Calculated properties

compound  case  functional  remark  ΔE_vac vs. the unmodified surface (referenced to the potential deep in the slab) [eV]
clean (110) surface of GaAs following HBr adsorption to a coverage of 6.7 molecules/nm²  periodic surface cell, 1.35 nm² in area  rev-vdW-DF2//r2SCAN+rVV10  a rebuilt layer, which a real surface needn't reach; r2SCAN+rVV10 missed its lab check on level shifts  -0.33
diamond(100)-(2×1), with one H on each dimer atom, after adsorbing 15.8 O per nm²  1.01 nm² cell  rev-vdW-DF2//r2SCAN+rVV10  r2SCAN+rVV10 missed its lab check on level shifts  2.12
initially clean monoclinic ZrO2(-111) with 6.8 O per nm² each replaced by 2 Br  periodic surface cell, 1.33 nm² in area  r2SCAN+rVV10  a rebuilt layer, which a real surface needn't reach  1.70
reconstructed hydroxylated tetragonal SrTiO3(001) with SrO termination, μ2-OH bridging two Sr plus lattice OH, after substitution of 5.0 OH/nm² by Br  periodic surface cell, 1.21 nm² in area  rev-vdW-DF2//r2SCAN+rVV10  a rebuilt layer, which a real surface needn't reach  2.19
Br-exchanged Ge(111):H (one H per top Ge atom) with 2.4 H per nm² converted to Br  periodic surface cell, 1.25 nm² in area  RPBE//r2SCAN+rVV10  r2SCAN+rVV10 missed its lab check on level shifts  0.72
Si(110), with one H on each top Si atom, after replacing 7.2 H per nm² by I  1.25 nm² cell  rev-vdW-DF2//r2SCAN+rVV10  a rebuilt layer, which a real surface needn't reach; r2SCAN+rVV10 missed its lab check on level shifts  0.47